Calculations on CH3O4PZn in No. 148 with r²SCAN+rVV10 yield an elastic constant C15 of -1.0 GPa.